Computed values

amorphous In-Ga-Zn oxide (In:Ga:Zn = 4:2:3), O atom (bonded to 3 In and 1 Zn; 2.63 Å from the defect) at interstitial H (charge -1; as H on metal; nearest metals In at 1.9 Å, In at 1.9 Å, Ga at 2.8 Å, Ga at 2.9 Å and In at 3.2 Å) by DFT-r2SCAN (remark: such values missed their lab check; a learned potential made the glass; usually not the lowest form at this charge) → ¹⁷O quadrupolar coupling constant C_Q -1.69 MHz, ηQ 0.41
amorphous indium gallium zinc oxide with an atomic ratio of In:Ga:Zn = 2:1:1, O atom (bonded to 1 In, 1 Ga and 1 Zn; to 2 In, 1 Ga and 1 Zn without the defect; 2.66 Å from the defect) at an O vacancy (charge 0; the missing O was bonded to 1 In, 1 Ga and 1 Zn; nearest metals Ga at 1.4 Å, In at 1.8 Å, Zn at 2.0 Å, In at 3.6 Å and In at 3.8 Å) by DFT-r2SCAN (remark: such values missed their lab check; a learned potential made the glass) → ¹⁷O quadrupolar coupling constant C_Q 4.38 MHz, ηQ 0.44